Computed values

crystal & space group & functional & lowest direct exciton binding energy [eV] & photon energy of the first optically allowed exciton resonance [eV] & RI at 589 nm (incl. excitons) & measured \\
\hline
Xe & Im$\bar{3}$m, no. 229 & G0W0+BSE & 1.593 & 7.922 & 1.483 & Xe (solid, Fm-3m): exciton binding energy = 1 eV (single crystal, n=1 Frenkel exciton), refractive index = 1.49 (40 K) \\